First-principles data

We ran CCSD(T)//ωB97X-D3(BJ) on the gas-phase dissociative electron attachment e⁻ + TiCp(OH) → TiCp + OH⁻ (remark: not checked against measurements; a ground state's spin is unsure) and found that its thermochemical reaction threshold ΔE(0 K) is 3.84 eV. When a surface Cu atom (bonded to 9 Cu, and to Cl of the adsorbate; level with the adsorbate-free surface's top heavy atom; one of 3 alike) beside adsorbed atomic Cl on pristine Cu(111) (coverage 1.14 per nm²) is calculated with r2SCAN+rVV10, the shortest Cu–Cu bond length is 2.47 angstrom, the maximum Cu–Cu bond length is 2.61 angstrom and the Cu(surface)-Cl(adsorbate) bond distance is 2.36 angstrom. We ran r2SCAN+rVV10 on the etch step (*Si)2(*SiH)SiH + F2(g) → (*Si)2SiHF + *SiHF (F2 breaking the Si-Si dimer bond; doped with P; P in place of a subsurface Si, two bonds from the site) on mono-H-terminated Si(100)-(2×1) (one H bonded to each dimer atom) (1.18 nm² cell) (remark: not checked against measurements) and found that its reaction energy ΔE$_{r}$ from the isolated reactants to the product is -7.69 eV. When Cd on C's site in C (Fd-3m) (in its lowest form at each charge) is calculated with HSE06, the (0/-1) acceptor level above the valence band is 2.55 eV, the pressure coefficient of the (0/-1) charge transition level with respect to the valence band edge is 3 meV/GPa and the ∂(E$_{CBM}$ − ε(0/-1))/∂P is 3 meV/GPa.